Computed values

In2AlGaO6 in Cm; r2SCAN (remark: doubtful: it includes the strain energy of another functional's geometry); mixing energy relative to InGaO3 and InAlO3 in the C2/m structure 4.926 meV/atom